{"formula": "Sb substituting for Si in atomic layer 2 of the interface between amorphous Ti0.50Si0.50 and Si (site 4, coordinated by 3 Ti and 3 Si, sample 14)", "xc": "PET-MAD (a learned potential, unrelaxed)", "E_seg (bulk → site) [eV]": -0.185}
{"formula": "O/Re(0001) adsorption system", "xc": "r2SCAN (our DFT code, four layers)", "adsorption energy ΔE_O at θ = 1/4 ML [eV]": -3.84, "differential Ead of O (θ from 1/4 to 1/2 ML) [eV]": -3.72, "E_ads(O) from 1/2 to 1 ML [eV]": -3.30, "adsorption-induced work-function shift ΔΦ at θ = 1/4 ML [eV]": 0.10, "perpendicular O–substrate stretch at θ = 1/4 ML [cm⁻¹]": 540}
{"formula": "oxygen on Fe(110) at +2.5% strain", "xc": "r2SCAN (VASP)", "adsorption energy ΔE_O at θ = 1/4 ML [eV]": -3.62, "differential Ead of O (θ from 1/4 to 1/2 ML) [eV]": -2.59, "E_ads(O) from 1/2 to 1 ML [eV]": -1.50, "perpendicular O–substrate stretch at θ = 1/4 ML [cm⁻¹]": 477}
{"formula": "Sb substituting for Ge in plane 2 (site 4, 3 Ge and 1 Si neighbors) at the a-Ti0.33(Si,Ge)0.67/Si0.5Ge0.5 interface, sample 1", "xc": "HSE06 with spin–orbit coupling", "E_seg (bulk → site) [eV]": -0.771, "electron barrier height shift [eV]": -0.611}
{"formula": "Σ11 CSL boundary in Cu with a (113) boundary plane", "xc": "PET-MAD (a learned potential, grain ang: 20, relaxed ang: 14)", "grain boundary excess energy [J/m²]": 0.345, "excess free volume [Å]": 0.133}
{"formula": "P migration along the Si³⁺–O–Si⁴⁺ bridge at the Si(001)/SiO2 interface (model B, across site 1, ∠Si–O–Si = 123°) under -4.2% strain", "xc": "PET-MAD (a learned potential)", "defect formation energy relative to the atom in c-Si [eV]": 4.36, "energy difference for the hop (final minus initial) [eV]": 0.334}
{"formula": "oxygen chemisorbed on a one-atom-thick technetium overlayer on tungsten on the (110) face of molybdenum at +6 percent strain", "xc": "PET-MAD (a learned potential)", "adsorption energy ΔE_O at θ = 1/4 ML [eV]": -4.44, "differential Ead of O (θ from 1/4 to 1/2 ML) [eV]": -4.08, "E_ads(O) from 1/2 to 1 ML [eV]": -3.66, "perpendicular O–substrate stretch at θ = 1/4 ML [cm⁻¹]": 351}
{"formula": "P for Si in plane 4 (site 1, with 2 Ge and 2 Si as neighbours) at a contact of amorphous Ti0.62(Si,Ge)0.38 on Si0.5Ge0.5, sample 1", "xc": "r²SCAN", "added volume ΔV from the dopant [Å^3]": -0.499, "energy change remaining after removal of the dopant [eV]": 9e-05, "size of the volume change retained after the dopant is taken out [Å^3]": 0.023}
{"formula": "the insertion of AlH into H3Si-SnH3", "xc": "HSE06 (PySCF)", "activation barrier for insertion [kJ mol⁻¹]": -5.21, "overall reaction energy [kJ mol⁻¹]": -139.51, "singlet-triplet energy gap ΔEST of the attacker [kJ mol⁻¹]": 161.94}
{"formula": "O/Os(0001) after exposure to 100 L of O2 at 300 K", "xc": "the mean of r2SCAN and BEEF-vdW", "adsorption energy of the last O atoms added [eV]": -1.77, "average oxygen chemisorption energy [eV]": -2.19}
{"formula": "Sb hop (q = +1) along Si³⁺-O-Si³⁺ bridge 21 in model E of the SiO2/Si(110) interface (∠Si-O-Si = 139°)", "xc": "PET-MAD (a learned potential)", "defect formation energy relative to the atom in c-Si and an equally charged host [eV]": 3.26, "energy difference for the hop (final minus initial) [eV]": -0.653}
{"formula": "oxygen on a monolayer of Tc on Pt on Pd(111) at -2% strain", "xc": "r2SCAN (our DFT code)", "remark": "may be unconverged", "adsorption-induced work-function shift ΔΦ at θ = 1/4 ML [eV]": -0.17}